| Crystal | Functional | Remark | ΔE_diss(0 K) [eV] |
|---|---|---|---|
| gas-phase dissociation TaCl(OMe) → TaCl + OCH3 | CCSD(T)//ωB97X-D3(BJ) | not checked against measurements; a ground state's spin is unsure | 5.45 |